Compound	Space group	Functional	Remark	ωLO,max [1/cm]
C3H8ON2	Fdd2, #43	r2SCAN and r2SCAN+rVV10	-	3469
O9 Pb3 Ti2 Zr1	Cm, #8	r2SCAN meta-GGA	-	821
F6 Mn1 Sr1	R-3, #148	r2SCAN+U and HSE06	-	710
As1 Cu1 O4 Tl2	P2_1, #4	r2SCAN meta-GGA	-	842
As2 Ba1 Ga2	P2_1/c, #14	r2SCAN and r2SCAN+rVV10	-	255
Ag1 B2 O4	I-42d, #122	r2SCAN and HSE06	-	1172
indium tantalate	Pnc2, #30	r2SCAN meta-GGA	-	786
ZnSiO3	Ibam	r2SCAN meta-GGA	-	1142
Mg2Ti3O8	C2/m	r2SCAN meta-GGA	-	773
bismuthyl nitrate	Pcca, #54	r2SCAN and r2SCAN+rVV10	-	1639
LiZnN	F-43m	r2SCAN meta-GGA	-	614
Hf3 Pd4 Sb4	I-42m, #121	r2SCAN meta-GGA	-	205
Ca3 Ga2 P4	C2/c, #15	r2SCAN meta-GGA	-	387
Cr1 F6 In1 V1	P312, #149	r2SCAN+U and HSE06	-	571
rock-salt magnesium selenide	-	r2SCAN meta-GGA	-	314
Cl1 O3 Sc1 Sr2	P4/nmm, #129	r2SCAN meta-GGA	-	716
B2 Be1 C2	Pmmn, #59	r2SCAN meta-GGA	-	1349
Ba2 Hf1 O4	I4/mmm, #139	r2SCAN meta-GGA	-	640
NASICON-type NaHf2(AsO4)3	-	r2SCAN meta-GGA	-	1041
Ba3CaRu2O9	P63/mmc	r2SCAN and HSE06	has imaginary modes	779
Ge1 I2 La2	R-3m, #166	r2SCAN and r2SCAN+rVV10	-	194
Ba4 Se1 Te3	Cmmm, #65	r2SCAN and r2SCAN+rVV10	-	150
Mg3 Nb6 O11	P-3m1, #164	r2SCAN meta-GGA	-	731
phosphorus oxynitride	I2_12_12_1, #24	r2SCAN meta-GGA	-	1466